r²SCAN run on Al diffusion along the (10-13)[1-210] symmetric tilt grain boundary in hcp Ru (remark: this method missed its lab check) finished: activation energy including any defect formation (along [1-210]) = 3.02 eV, activation energy including any defect formation (along [30-3-2]) = 4.66 eV, activation energy in the easiest direction minus the bulk's = -1.74 eV, activation energy in the easiest direction minus the bulk's, plus the segregation energy = -2.25 eV
GGA-PBEsol run on calcium diffusion in the Rh lattice (remark: the same calculation in r2SCAN missed its lab check) finished: activation energy including any defect formation = 3.51 eV